{"formula": "InTiTe2", "sg": "P-3m1, No. 164", "xc": "r²SCAN+rVV10", "remark": "metallic, and in good metals electrons carry most of the heat", "B/G ratio": 2.08, "speed of sound (longitudinal) [km s⁻¹]": 3.23, "transverse elastic wave velocity v_t [km s⁻¹]": 1.75, "mean acoustic wave velocity [km s⁻¹]": 1.95, "Debye temperature θ_D [K]": 192, "κ_ph,min [W/mK]": 0.41}
{"formula": "Sc6CSb2", "sg": "Fm-3m, No. 225", "xc": "DFT (r2SCAN)", "remark": "metallic, and in good metals electrons carry most of the heat", "B/G ratio": 1.92, "speed of sound (longitudinal) [km s⁻¹]": 5.42, "transverse elastic wave velocity v_t [km s⁻¹]": 3.01, "mean acoustic wave velocity [km s⁻¹]": 3.35, "Debye temperature θ_D [K]": 365, "κ_ph,min [W/mK]": 0.85}